- Pd2AuAl (P4/mmm): DFT-r2SCAN second-order elastic constant C13 150.4 GPa, second-order elastic constant C33 198.0 GPa, second-order elastic constant C44 73.16 GPa, Poisson's ratio νH in the Hill approximation 0.366, aggregate compressional wave velocity VP 4.404 km/s, S-wave velocity of the polycrystalline material 2.022 km/s
- Ti2Hf2CN3 (Cmmm): r2SCAN+SOC ΔEf -1.71 eV/atom
- cubic cadmium telluride: TPSSh calculated energy band gap 1.46 eV; vs experiment: band gap 1.56 eV (zincblende, 300 K)
- Ti4N5 (I4/m): DFT-PBEsol (remark: without LO-TO splitting) highest phonon wavenumber at q = 0 (without LO–TO splitting) 635 cm⁻¹
- AgRbGe2 (P4/mmm): SevenNet-0 (machine-learned potential) (remark: doubtful: it relaxed to a cell whose proportions differ from the given one's by over 8%) ΔEf 0.54 eV/atom
- Al3CuLa2 (Cm): DFT-HSE06 calculated energy band gap 0.00 eV
- anticotunnite lithium oxide, +2.4% biaxial strain in the (001) plane: rigid-ion Morse (force field) strain energy Es 3.585 meV per atom, half-trace of the in-plane stress tensor (compression negative) 2.877 GPa
- LiCuP2 (C2/m): DFT-r2SCAN mean atomic volume 17.8 A^3/atom
- BeHgPb2As4 (I-42m): PET-MAD-S 1.6 (machine-learned potential) ΔEf -0.02 eV/atom
- MgCaScIn (F-43m): PET-OMAD-S (machine-learned potential) minimum optical phonon frequency ω_min at the Γ point (imaginary modes negative) 119.7 cm⁻¹
- CrFePt2Pd2Cu2 (C222): PBEsol+DMFT (remark: not the ground state) highest long-lived on-site d-electron moment in the paramagnetic (PM) phase 3.748 Bohr magnetons, largest instantaneous d-shell magnetic moment 3.939 Bohr magnetons
- GaIr2Hf (I4/mmm), -1.6% biaxial strain in the (001) plane: PET-OMat-S (machine-learned potential) strain energy Es 7.079 meV per atom, half-trace of the in-plane stress tensor (compression negative) -4.553 GPa
- Cu3GaSc2O6 (C2/m): vdW-DF-C09 mean atomic volume 12.1 A^3/atom
- Ta3ZrGe2 (I4mm): DFT-PBEsol calculated energy band gap 0.00 eV
- Ga3Co4Mn (R-3m), -2.4% biaxial strain in the (0001) plane: DFT-PBEsol (remark: without LO-TO splitting) highest phonon wavenumber at q = 0 (without LO–TO splitting) 298 cm⁻¹
- TlLi2AsTe4 (I-42m): r2SCAN+rVV10 (remark: doubtful: it includes the strain energy of another functional's geometry) ΔEf -0.44 eV/atom
- Pd3Mg2Sb (P-3m1): PET-OMAD-S (machine-learned potential) (remark: without LO-TO splitting) highest phonon wavenumber at q = 0 (without LO–TO splitting) 266 cm⁻¹
- SnAg2MgS4 (I-4): PET-OMAD-S (machine-learned potential) mean atomic volume 23.2 A^3/atom
- α-boron, -0.75% uniaxial strain along [11-20]: PET-OMAD-S (machine-learned potential) strain energy Es 0.553 meV per atom, uniaxial stress (+ tensile, − compressive) -3.311 GPa
- Mg3Zn3Y4Mn2 (I4/mmm): DFT-HSE06 calculated energy band gap 0.00 eV
- LT-PtTiGe: DFT-r2SCAN mean atomic volume 17.6 A^3/atom
- C2H3AgClN (P21/m), at 4.5 GPa: evGW0@PBEsol calculated min. direct gap 5.201 eV
- ZnAgGe (F-43m): DFT-r2SCAN mean atomic volume 18.8 A^3/atom
- MgAg2SiSe4 (I-42m): PET-MAD-S 1.6 (machine-learned potential) Voigt–Reuss–Hill shear modulus 16.62 GPa, Young's modulus (Voigt–Reuss–Hill average) 45.03 GPa, second-order elastic constant C11 64.37 GPa, second-order elastic constant C12 44.58 GPa, second-order elastic constant C13 43.79 GPa, second-order elastic constant C33 71.29 GPa
- Bi2BaO6 (P-31m): HLE17 electron effective mass m* 0.63 m0
- Mg2CaSb2 (P-3m1): DFT-HSE06 calculated min. direct gap 2.032 eV
- ScSbSe (P4/nmm): SCAN DOS near EF (about ±0.4 eV) 0.433 states/eV per atom
- L12 MnPt3 (Pm-3m): DFT-r2SCAN total magnetic moment per atom 1.16 μB per atom; vs experiment: saturation moment per atom 1.01 μB (Cu3Au type, 0 K, ordered state)
- ordered RuGa0.5Al0.5 (P4/mmm), on the lattice of Co2GaAl: DFT-PBEsol resistivity ρ at 300 K 4.9 μΩ·cm
- ordered Na0.5Li0.5TaS2 (P-3m1), -0.5% biaxial strain in the (0001) plane: mBEEF strain energy Es 0.655 meV per atom, half-trace of the in-plane stress tensor (compression negative) -1.179 GPa
- SrZnCdF6 (P312), +1% biaxial strain in the (0001) plane: DFT-PBEsol static dielectric constant κ 8.2
- Ba2ZrPbO6 (Fm-3m), +0.5% uniaxial strain along [111]: DFT-r2SCAN (remark: without LO-TO splitting) highest phonon wavenumber at q = 0 (without LO–TO splitting) 747 cm⁻¹